At the HSE06-D3(BJ)//r2SCAN+rVV10 level, the reaction Si2H6(g) + H* → Si2H5* + H2(g) (exchange with a surface group; the molecule's Si atom gives one of its own H atoms to the leaving group, and takes the surface's) at a surface Si atom on H-covered Si(110) (1.25 nm² cell) (remark: not checked against measurements) shows an E_ads before reaction (negative = bound) of -0.33 eV, an energy change on going from the separated reactants to the separated products of -0.40 eV, a reaction energy from separated reactants to adsorbed products, before desorption of -0.46 eV and a desorption energy of the volatile product of 0.06 eV.

At the rev-vdW-DF2//r2SCAN+rVV10 level, the etch step (*Ge)2(*SiH)GeH + CF3(g) → (*Ge)2(*SiH)Ge• + CHF3(g) (CF3• taking H) on Si0.5Ge0.5(100)-(2×1), with one H on each dimer atom (1.22 nm² cell) (remark: not checked against measurements; one random arrangement of the alloy) shows an E_ads before reaction (negative = bound) of -0.14 eV, an energy change of reaction, separated reactants to products after desorption of -1.59 eV, a reaction energy from the separated reactants to the adsorbed products, before desorption of -1.73 eV and an energy to desorb the gaseous product of 0.15 eV.

At the HSE06-D3(BJ)//r2SCAN+rVV10 level, the reaction In(CH3)3(g) → In(CH3)2* + CH3* (dissociative adsorption; In(CH3)2 goes to the As atom and CH3 to the Ga atom) at two bonded surface atoms (bare Ga and bare As) on bare A face of GaAs(111) reconstructed with 2×2 periodicity (slab model with a 1.66 nm² lateral cell) (remark: not checked against measurements) shows an E_ads before reaction (negative = bound) of -0.96 eV and a reaction energy relative to the separated reactants of -1.86 eV.

According to ωB97M-V//r2SCAN+rVV10, the etch step *TiF2 + HCl(g) → *TiF2-Cl + H (on 1 O) (HCl splitting its H-Cl bond) on fluorinated rutile TiO2(110) (5.2 terminal F/nm², 5.2 bridging F/nm²) (site with one Ti initially coordinated to four O (1.86, 1.90, 1.90, 2.02 Å) and two F (1.97, 1.97 Å), 1.15 nm² surface cell) (remark: not checked against measurements; sensitive to the slab's thickness; the surface is metastable, as it has a lower form) has an E_ads before reaction (negative = bound) of -0.21 eV.

According to RPBE//r2SCAN+rVV10, the reaction BH3(g) → BH2* + H* (dissociative adsorption) at neighbouring atoms of two dimers in one row (bare Ge and bare Ge) on unpassivated, adsorbate-free Ge(001) surface, 2×1 (slab model with a 2.56 nm² lateral cell) (remark: not checked against measurements) has an E_ads before reaction (negative = bound) of -0.88 eV and a reaction energy relative to the separated reactants of -0.57 eV.

At the HSE06-D3(BJ)//r2SCAN+rVV10 level, the reaction SiH2(g) + H* → SiH3* (insertion in a surface bond) at a surface C atom on H-covered 4H-SiC(000-1) (0.98 nm² cell) (remark: not checked against measurements; a structure isn't fully relaxed) shows an E_ads before reaction (negative = bound) of -0.59 eV and a reaction energy relative to the separated reactants of -3.08 eV.

At the RPBE//r2SCAN+rVV10 level, the reaction SiCl4 → SiCl3* + Cl* (dissociative adsorption) on bare Mo(110) (1.12 nm² cell) (remark: not checked against measurements) shows an E_ads before reaction (negative = bound) of 0.54 eV and an E(product, best site found) − E(separated reactants) of -2.01 eV.

According to rev-vdW-DF2//r2SCAN+rVV10, the etch step (*CH2)(*O)2SiF + HF(g) → (*O)2SiF2 + *CH3 (HF breaking the Si-C back bond; CH2 in place of one of the site's O neighbours) on α-cristobalite SiO2(101) with 4.9 ≡Si-OH per nm² (one OH per surface Si bearing it) (periodic surface cell, 1.63 nm² in area) (remark: not checked against measurements) has an E_ads before reaction (negative = bound) of -0.66 eV and a reaction energy from the separated reactants to the product of -0.35 eV.

According to r2SCAN+rVV10, the reaction O-H* + SiMe3(NMe2) → O-SiMe3* + HNMe2 (first ligand exchange) on GaN(0001), with OH on three in four of the top Ga atoms and H2O on the rest (slab model with a 1.05 nm² lateral cell) (remark: not checked against measurements; the polar slab has an unscreened field) has an E_ads before reaction (negative = bound) of -0.66 eV, an energy change on going from the separated reactants to the separated products of -0.62 eV, a reaction energy from separated reactants to adsorbed products, before desorption of -0.96 eV and a desorption energy of the volatile product of 0.34 eV.

At the rev-vdW-DF2//r2SCAN+rVV10 level, the reaction N-SiH2(NHtBu)* + NH3 → N-SiH2(NH2)* + tBuNH2 (co-reactant's ligand exchange; following N-H* + SiH2(NHtBu)2 → N-SiH2(NHtBu)* + tBuNH2; the grafted Si is bonded to one NH of the surface) on β-Si3N4(0001) with 6.0 NH2 and 6.0 NH per nm² (1.50 nm² cell) (remark: not checked against measurements) shows an E_ads before reaction (negative = bound) of -0.35 eV, an energy change on going from the separated reactants to the separated products of 0.08 eV, a reaction energy from separated reactants to adsorbed products, before desorption of -0.43 eV and a desorption energy of the volatile product of 0.52 eV.

At the HSE06-D3(BJ)//r2SCAN+rVV10 level, the ligand transfer F* + Si(CH3)3(NMe2) → NMe2* + SiF(CH3)3, which hands NMe2 to a top Zn atom (originally bonded to 4 F and 1 O) on fluorinated wurtzite ZnO(10-10) with 11.9 F/nm² (periodic surface cell, 1.34 nm² in area) (remark: not checked against measurements; the surface is metastable, as it has a lower form) shows an E_ads before reaction (negative = bound) of -1.54 eV, an energy change of reaction, separated reactants to products after desorption of -1.00 eV and a reaction energy with the surface in its lowest-energy configuration found, separated reactants to separated products of -0.96 eV.

According to r2SCAN+rVV10, the reaction AsH3(g) → AsH2* + H* (dissociative adsorption) at the two atoms of one dimer (bare Si and bare Si) on clean Si0.25Ge0.75(001) 2x1 (slab model with a 2.51 nm² lateral cell) (remark: not checked against measurements; one random arrangement of the alloy) has an E_ads before reaction (negative = bound) of -1.00 eV and a reaction energy relative to the separated reactants of -2.46 eV.

According to r2SCAN+rVV10, the ligand transfer O* + SO2Cl2 → O-SO2Cl* + Cl*, which hands Cl to a top Al atom (originally bonded to 3 O) on pristine amorphous Al2O3 surface (periodic surface cell, 1.11 nm² in area) (remark: not checked against measurements; one patch of a glass that a learned potential made) has an E_ads before reaction (negative = bound) of -0.96 eV, a reaction energy from the separated reactants to the product of -2.74 eV and a best-site reaction energy, ΔEr, with the separated reactants as the zero of energy of -2.82 eV.

According to rev-vdW-DF2//r2SCAN+rVV10, the etch step CF4(g) → CF3 (on 1 O) + F (on 1 Zr) (CF4 breaking its C-F bond) on clean (-111) facet of m-ZrO2 (periodic surface cell, 1.33 nm² in area) (remark: not checked against measurements) has an E_ads before reaction (negative = bound) of -0.24 eV and a reaction energy from the separated reactants to the product of -1.88 eV.

At the HSE06-D3(BJ)//r2SCAN+rVV10 level, the reaction N-AlMeCl* + H → N-AlCl(CH2)* + H2 (hydrogen abstraction by a radical; following N-H* + AlMe2Cl → N-AlMeCl* + CH4; the grafted Al is bonded to one N and one NH2 of the surface) on (10-10) face of AlN with all outermost Al singly NH2-terminated and all outermost N singly H-terminated (simulation box cross-sectional area: 0.93 nm2) (remark: not checked against measurements; no other adsorption site was searched) shows an adsorption energy E_ads of the reactant (negative = exothermic) of -0.04 eV.

According to ωB97M-V//r2SCAN+rVV10, the ligand transfer F* + B(CH3)3 → CH3* + BF(CH3)2, which hands CH3 to a top Hf atom (originally bonded to 5 F and 3 O) on fluorinated monoclinic HfO2(-111), with 18.3 F per nm² (1.31 nm² cell) (remark: not checked against measurements; the starting site has a lower form; the surface is metastable, as it has a lower form) has an E_ads before reaction (negative = bound) of -0.43 eV, an energy change of reaction, separated reactants to products after desorption of 0.69 eV, a reaction energy from the separated reactants to the adsorbed products, before desorption of 0.60 eV and an energy to desorb the gaseous product of 0.09 eV.

At the r2SCAN+rVV10 level, the reaction O-H* + Si2Cl6 → O-Si(SiCl3)Cl2* + HCl (first ligand exchange; SiCl3 = trichlorosilyl) on hydroxylated bixbyite In2O3(111) (3.4 bridging OH nm⁻²) (slab model with a 1.78 nm² lateral cell) (remark: not checked against measurements) shows an E_ads before reaction (negative = bound) of -1.60 eV and a ΔE_rxn from the separated reactants to the separated products, at the most favourable site found of -1.22 eV.

At the r2SCAN+rVV10 level, the reaction Zn(CH3)2(g) → ZnCH3* + CH3* (dissociative adsorption; ZnCH3 goes to the P atom and CH3 to the In atom) at two top atoms that surface each other across a trough (bare In and bare P) on clean InP(110) (1.47 nm² cell) (remark: not checked against measurements) shows an E_ads before reaction (negative = bound) of -0.99 eV and a reaction energy relative to the separated reactants of -0.91 eV.